{"compound": "Zn2Mg2SeTe3", "space_group": "R3m", "system": "uniaxial strain ε = -1% along [11-20]", "method": "DFT (PBEsol)", "volume [Å^3/atom]": 28.7}
{"compound": "Cd2Ge2AsP3", "space_group": "C2", "system": "uniaxial strain ε = -1% along [100]", "method": "HSE06 hybrid DFT", "theoretical direct gap Eg,dir [eV]": 1.365, "elastic strain energy [meV/atom]": 0.587, "σ_uniaxial (tensile > 0) [GPa]": -0.805}
{"compound": "Ba2LuBiO6", "space_group": "R-3", "method": "r2SCAN meta-GGA", "E_form [eV per atom]": -2.68}
{"compound": "Sr4MgAsP7", "space_group": "Cm", "method": "r2SCAN meta-GGA", "⟨ε∞⟩": 7.948, "long-wavelength index of refraction (isotropic average)": 2.819}